{"formula": "chalcopyrite CuBS₂", "case": "under biaxial strain of +1.5% in the (100) plane", "xc": "PBEsol", "E_strain [meV atom⁻¹]": 3.508, "⟨σ_∥⟩ (tension positive) [GPa]": 2.697}
{"formula": "β-bismuth tetratitanate", "case": "under biaxial strain of +1% in the (001) plane", "xc": "PET-OMat-S (machine-learned potential)", "E_strain [meV atom⁻¹]": 1.973, "⟨σ_∥⟩ (tension positive) [GPa]": 2.475}
{"formula": "Ir5Al4Ge", "sg": "P4/mmm", "case": "+1% uniaxial strain along [110]", "xc": "HISS", "E_strain [meV atom⁻¹]": 1.350, "applied uniaxial stress (σ > 0 for tension) [GPa]": 3.085}
{"formula": "chalcopyrite copper aluminum ditelluride", "case": "under biaxial strain of +1.5% in the (100) plane", "xc": "r2SCAN", "E_strain [meV atom⁻¹]": 2.810, "⟨σ_∥⟩ (tension positive) [GPa]": 1.079}
{"formula": "CrGe (chromium monogermanide)", "sg": "P2₁3", "case": "under biaxial strain of +1.5% in the (001) plane", "xc": "HISS", "remark": "doubtful", "E_strain [meV atom⁻¹]": 1.540, "⟨σ_∥⟩ (tension positive) [GPa]": 0.919}
{"formula": "MgZrN2", "sg": "I41/amd", "case": "-1% biaxial strain in the (001) plane", "xc": "AM05", "E_strain [meV atom⁻¹]": 3.388, "⟨σ_∥⟩ (tension positive) [GPa]": -4.709}
{"formula": "CuSn₄", "sg": "Ccce", "case": "uniaxially strained by +2% along [010]", "xc": "PET-MAD-S 1.6 (machine-learned potential)", "remark": "doubtful", "E_strain [meV atom⁻¹]": 2.330, "applied uniaxial stress (σ > 0 for tension) [GPa]": 1.497}
{"formula": "half-Heusler ScPdSb", "case": "under biaxial strain of +1.5% in the (001) plane", "xc": "PBEsol", "E_strain [meV atom⁻¹]": 4.477, "⟨σ_∥⟩ (tension positive) [GPa]": 2.342}
{"formula": "10H-silicon carbide", "sg": "P3m1", "case": "uniaxially strained by +0.5% along [0001]", "xc": "Tersoff (force field)", "E_strain [meV atom⁻¹]": 0.425, "applied uniaxial stress (σ > 0 for tension) [GPa]": 2.626}
{"formula": "weberite-type La₃TaO₇", "sg": "Cmcm", "case": "[100] axis strained by +1%, remaining dimensions unchanged", "xc": "PBEsol", "E_strain [meV atom⁻¹]": 1.172, "applied uniaxial stress (σ > 0 for tension) [GPa]": 2.543}
{"formula": "Mg5ZnO6", "sg": "P4/mmm", "case": "+3% biaxial strain in the (001) plane", "xc": "PBEsol", "E_strain [meV atom⁻¹]": 14.46, "⟨σ_∥⟩ (tension positive) [GPa]": 7.886}
{"formula": "rhombohedral Ca3SiO5", "sg": "R3m", "case": "+0.5% uniaxial strain along [0001]", "xc": "PBEsol", "E_strain [meV atom⁻¹]": 0.148, "applied uniaxial stress (σ > 0 for tension) [GPa]": 0.705}
{"formula": "CuZn₂GaTe₄", "sg": "I4̄2m", "case": "under biaxial strain of -0.8% in the (100) plane", "xc": "AM05", "E_strain [meV atom⁻¹]": 0.819, "⟨σ_∥⟩ (tension positive) [GPa]": -0.588}
{"formula": "LaCu₂InO₄", "sg": "P3̄m1", "case": "under biaxial strain of -3% in the (0001) plane", "xc": "AM05", "E_strain [meV atom⁻¹]": 14.54, "⟨σ_∥⟩ (tension positive) [GPa]": -4.775}
{"formula": "ordered Sn₀.₅Ge₀.₅Se₂", "sg": "C2", "case": "uniaxially strained by -2% along [100]", "xc": "r2SCAN", "E_strain [meV atom⁻¹]": 0.492, "applied uniaxial stress (σ > 0 for tension) [GPa]": -0.245}
{"formula": "NaGeSb", "sg": "P6₃mc", "case": "(0001) in-plane biaxial strain of +2%, no out-of-plane cell relaxation", "xc": "r²SCAN+SOC", "E_strain [meV atom⁻¹]": 6.259, "⟨σ_∥⟩ (tension positive) [GPa]": 1.691}
{"formula": "Sr₂ZnO₂Br₂", "sg": "C2/m", "case": "under biaxial strain of +0.5% in the (100) plane", "xc": "MACE-MPA-0 (machine-learned potential)", "E_strain [meV atom⁻¹]": 0.225, "⟨σ_∥⟩ (tension positive) [GPa]": 0.318}
{"formula": "2H-tungsten ditelluride", "case": "uniaxially strained by +0.8% along [0001]", "xc": "rVV10", "E_strain [meV atom⁻¹]": 0.245, "applied uniaxial stress (σ > 0 for tension) [GPa]": 0.373}
{"formula": "Y₆BiO₁₂", "sg": "R3̄", "case": "(112̄0) in-plane biaxial strain of -4.5%, no out-of-plane cell relaxation", "xc": "MACE-MPA-0 (machine-learned potential)", "E_strain [meV atom⁻¹]": 62.88, "⟨σ_∥⟩ (tension positive) [GPa]": -17.23}
{"formula": "Ca₂Pd₃Si", "sg": "R3̄m", "case": "under biaxial strain of +1% in the (112̄0) plane", "xc": "PET-OMat-S (machine-learned potential)", "E_strain [meV atom⁻¹]": 1.999, "⟨σ_∥⟩ (tension positive) [GPa]": 1.681}
{"formula": "β-tellurium trioxide", "case": "under biaxial strain of -1% in the (0001) plane", "xc": "TM", "E_strain [meV atom⁻¹]": 1.414, "⟨σ_∥⟩ (tension positive) [GPa]": -1.613}
{"formula": "Ir₄P₄Te₃S", "sg": "R3", "case": "under biaxial strain of +3% in the (0001) plane", "xc": "r2SCAN", "E_strain [meV atom⁻¹]": 27.78, "⟨σ_∥⟩ (tension positive) [GPa]": 7.911}
{"formula": "LaYTa2O8", "sg": "P2", "case": "+1.2% biaxial strain in the (001) plane", "xc": "SevenNet-0+D3(BJ) (machine-learned potential)", "E_strain [meV atom⁻¹]": 2.356, "⟨σ_∥⟩ (tension positive) [GPa]": 2.366}
{"formula": "spinel zinc gallate", "sg": "Fd3̄m", "case": "uniaxially strained by -1.5% along [110]", "xc": "r2SCAN", "E_strain [meV atom⁻¹]": 1.779, "applied uniaxial stress (σ > 0 for tension) [GPa]": -3.697}
{"formula": "MgBiSbF12", "sg": "P1", "case": "+1.5% biaxial strain in the (001) plane", "xc": "rVV10", "E_strain [meV atom⁻¹]": 1.028, "⟨σ_∥⟩ (tension positive) [GPa]": 0.784}
{"formula": "zinc-blende gallium nitride", "case": "[111] axis strained by +2.25%, remaining dimensions unchanged", "xc": "TM", "E_strain [meV atom⁻¹]": 6.989, "applied uniaxial stress (σ > 0 for tension) [GPa]": 8.212}
{"formula": "SrAl₄O₇ (strontium dialuminate)", "sg": "C2/c", "case": "(001) in-plane biaxial strain of +2%, no out-of-plane cell relaxation", "xc": "CHGNet 0.3.0+D3(BJ) (machine-learned potential)", "E_strain [meV atom⁻¹]": 6.840, "⟨σ_∥⟩ (tension positive) [GPa]": 3.964}
{"formula": "Sn₂Ge₂Se₃Te", "sg": "Pm", "case": "uniaxially strained by +1.5% along [010]", "xc": "r²SCAN+rVV10", "E_strain [meV atom⁻¹]": 0.921, "applied uniaxial stress (σ > 0 for tension) [GPa]": 0.736}
{"formula": "MgCa2F6", "sg": "P-31m", "case": "-1.5% uniaxial strain along [0001]", "xc": "PBEsol", "E_strain [meV atom⁻¹]": 0.475, "applied uniaxial stress (σ > 0 for tension) [GPa]": -0.752}
{"formula": "orthorhombic yttrium indium oxide", "case": "under biaxial strain of +0.8% in the (010) plane", "xc": "r²SCAN+D3(BJ)", "E_strain [meV atom⁻¹]": 1.303, "⟨σ_∥⟩ (tension positive) [GPa]": 2.026}
{"formula": "BaZnO₂ (barium zincate)", "sg": "Cmcm", "case": "under biaxial strain of +1% in the (010) plane", "xc": "rigid-ion Morse (force field)", "E_strain [meV atom⁻¹]": 1.169, "⟨σ_∥⟩ (tension positive) [GPa]": 1.194}
{"formula": "TaNbCo₆Al₄", "sg": "I4/mmm", "case": "under biaxial strain of -0.75% in the (001) plane", "xc": "MACE-MPA-0 (machine-learned potential)", "E_strain [meV atom⁻¹]": 1.218, "⟨σ_∥⟩ (tension positive) [GPa]": -2.074}